compound & space group & case & theory & remark & formation energy [eV per atom] \\
\hline
Sr2Pd3Ag4 & Fmmm & - & MACE-MPA-0 (machine-learned potential) & - & -0.38 \\
intermetallic Y$_{2}$ZrIr$_{3}$ & No. 123 & - & HSE06 & doubtful: it includes the strain energy of another functional's geometry & -0.99 \\
ordered Cs$_{0.5}$Rb$_{1.5}$PBr$_{5}$ & No. 25 & - & PET-MAD-S 1.6 (machine-learned potential) & - & -1.32 \\
vanadium palladium silicide VPd$_{5}$Si & No. 123 & - & LDA & doubtful: it includes the strain energy of another functional's geometry & -0.44 \\
CuInSbS$_{4}$ & No. 74 & - & SevenNet-0 (machine-learned potential) & - & -0.32 \\
intermetallic FeSn & No. 12 & spins ferromagnetic & BEEF-vdW & doubtful: it includes the strain energy of another functional's geometry & 0.11 \\
Ta2WSiC4 & P3m1 & - & PET-OMAD-S (machine-learned potential) & - & 0.17 \\
TiCoGe & P63/mmc & - & MACE-MPA-0 (machine-learned potential) & - & -0.56 \\
intermetallic ScTaPd$_{6}$ & No. 38 & - & PET-OMat-S (machine-learned potential) & - & -0.68 \\
Hf2Mo & C2/m & - & PET-OMat-S (machine-learned potential) & - & -0.04 \\
TaPt & Pmma & - & optB88-vdW & - & -0.66 \\
barium platinum iridium germanide BaPtIrGe$_{2}$ & No. 119 & - & LAK & doubtful: it includes the strain energy of another functional's geometry & -0.69 \\
silver yttrium indium iodide AgYIn$_{2}$I$_{6}$ & No. 146 & - & AM05 & doubtful: it includes the strain energy of another functional's geometry & -0.82 \\
BaLaZnNbO$_{6}$ & No. 1 & - & BEEF-vdW & doubtful: it includes the strain energy of another functional's geometry & -2.79 \\
tantalum tungsten selenide TaW$_{3}$Se$_{8}$ & No. 187 & - & LDA & doubtful: it includes the strain energy of another functional's geometry & -0.65 \\
intermetallic TiRu$_{3}$Al$_{5}$ & No. 44 & - & LDA & doubtful: it includes the strain energy of another functional's geometry & -0.30 \\